- AuGaSeTe, sheet: rSCAN N(E) within ~0.2 eV of E_F 0.583 states/eV per atom